First-principles data

We ran HISS+SOC on AlPtSr2 [No. 160] and found that its computed E_gap is 0.00 eV.